Ga4Te2SeS (P3m1), Sn substituting for Ga (site 4 of 4), 1 in 16
functional: PBE+rVV10L
calculated gap between filled and empty levels: 0.000 eV

Sb2S3, I substituting for S (6-fold site) in a sheet, under -0.5% of biaxial strain in its plane, 8.33% I
functional: HSEsol
calculated gap between filled and empty levels: 0.000 eV

Cu3BiS3 (#19), substitutional iodine on the sulfur site (site 2 of 3), site fraction 1/12
functional: PBEsol
calculated gap between filled and empty levels: 0.000 eV

Tl3ClBr2 (P-6m2), Pb substituting for Tl (next to 6 Br), under -2.4% of biaxial strain in the (0001) plane (on the ordered crystal's own axes), 1 in 12
functional: B3LYP
calculated gap between filled and empty levels: 0.000 eV

WMoS2Se2 (#156), neutral tungsten vacancy, supercell of 24 atoms
functional: HSE06
remark: doubtful: the moment doesn't fit the electron count, so bands are partly filled on this k-mesh
calculated gap between filled and empty levels: 0.000 eV
net spin moment of the cell: 1.5 μB
largest spin moment on one atom: 0.146 μB

PtS2 (#164), neutral platinum self-interstitial, supercell of 27 atoms
functional: GFN1-xTB (tight binding)
calculated gap between filled and empty levels: 0.000 eV

In6NP5 (P2), neutral In vacancy (next to 1 N), 24-atom cell
functional: PBE
calculated gap between filled and empty levels: 0.000 eV

half-Heusler LuNiBi (#216), neutral bismuth vacancy, supercell of 24 atoms
functional: r2SCAN
calculated gap between filled and empty levels: 0.000 eV

SiGe7 (#215), substitutional aluminum on the germanium site (next to 4 Ge), site fraction 1/56
functional: PBE
calculated gap between filled and empty levels: 0.000 eV

In2AlPAs2 (#156), substitutional lead on the indium site (next to 1 As and 3 P), site fraction 1/8
functional: PBE
remark: doubtful: the moment doesn't fit the electron count, so bands are partly filled on this k-mesh
calculated gap between filled and empty levels: 0.000 eV

Ba2Sr2MoRuO8 (#5), substitutional calcium on the strontium site (site 1 of 2), site fraction 1/6
functional: optB88-vdW
calculated gap between filled and empty levels: 0.194 eV

Ge-I, neutral vacancy, supercell of 32 atoms
functional: GFN1-xTB (tight binding)
calculated gap between filled and empty levels: 0.000 eV

WMoS2Te2 (#156)
functional: PBE
calculated gap between filled and empty levels: 0.199 eV

GaAl3N4 (#156), substitutional carbon on the nitrogen site (site 4 of 4), doped with 25% carbon and biaxially strained by +3% in the (0001) plane
functional: HSE06+D3(BJ)
calculated gap between filled and empty levels: 0.000 eV

1T-SnSSe, substitutional arsenic on the selenium site, x_As = 25%
functional: LDA
calculated gap between filled and empty levels: 0.000 eV

In2Ga4Sb3As3 (#156), neutral arsenic-on-antimony antisite defect (site 2 of 3), supercell of 36 atoms
functional: HSE06
calculated gap between filled and empty levels: 0.000 eV

In6AlAs7 (#119), neutral arsenic self-interstitial, supercell of 28 atoms
functional: PBE
calculated gap between filled and empty levels: 0.000 eV

SiGe5N8 (#6), substitutional aluminum on the germanium site (site 5 of 5), site fraction 1/10
functional: HSEsol
calculated gap between filled and empty levels: 0.000 eV

Al2NP (P3m1), Se substituting for P, 25% Se
functional: r2SCAN
calculated gap between filled and empty levels: 0.000 eV

GeSi11 (P-4m2), B substituting for Si (site 4 of 6), 9.09% B
functional: PBE
calculated gap between filled and empty levels: 0.000 eV

SnSi7C8 (#8), neutral carbon vacancy (site 8 of 8), supercell of 32 atoms
functional: TPSS
remark: doubtful
calculated gap between filled and empty levels: 0.095 eV

Ge7Si3 (Cm), neutral Ge vacancy (site 1 of 7), 30-atom cell
functional: HSE06
remark: doubtful: the moment doesn't fit the electron count, so bands are partly filled on this k-mesh
calculated gap between filled and empty levels: 0.000 eV
net spin moment of the cell: 0.999 μB
largest spin moment on one atom: 0.061 μB

TaNb5N6 (#25)
functional: HSE06
calculated gap between filled and empty levels: 0.000 eV

In3Ga2As3Sb2 (#8)
functional: HSEsol
calculated gap between filled and empty levels: 0.030 eV

Si2GeSn (#115), substitutional aluminum on the silicon site, site fraction 1/16
functional: LDA
calculated gap between filled and empty levels: 0.000 eV

CaAuAs (#194), substitutional lanthanum on the calcium site, x_La = 12.5%
functional: mBJ
calculated gap between filled and empty levels: 0.000 eV

SnSb2Te4 (R-3m), neutral Te-on-Sn antisite, 28-atom cell
functional: HSE06
remark: doubtful: the moment doesn't fit the electron count, so bands are partly filled on this k-mesh
calculated gap between filled and empty levels: 0.000 eV
net spin moment of the cell: 0.748 μB
largest spin moment on one atom: 0.188 μB

Bi2Sb2Se3Te3 (#8), neutral tellurium-on-bismuth antisite defect (next to 3 Se and 3 Te), supercell of 30 atoms
functional: PBE+D3(BJ)
calculated gap between filled and empty levels: 0.000 eV

δ-GaSe (P63mc), Si substituting for Ga (site 1 of 4), 12.5% Si
functional: LDA
calculated gap between filled and empty levels: 0.000 eV

AgCu7O4 (P2/m), neutral Cu interstitial, 24-atom cell
functional: PBEsol
calculated gap between filled and empty levels: 0.000 eV

Cd3Hg2S4Se (#8), neutral copper interstitial defect, supercell of 30 atoms
functional: LDA
calculated gap between filled and empty levels: 0.000 eV

rhombohedral Al4C3, neutral copper interstitial defect, supercell of 28 atoms
functional: LDA
calculated gap between filled and empty levels: 0.000 eV